First-principles data

monoclinic Zr2CoSi2 (space group C2/m); DFT (r2SCAN); volume per atom: 16.0 Å^3/atom
monoclinic Gd3NCl6 (space group C2/m); r²SCAN+rVV10; volume per atom: 26.3 Å^3/atom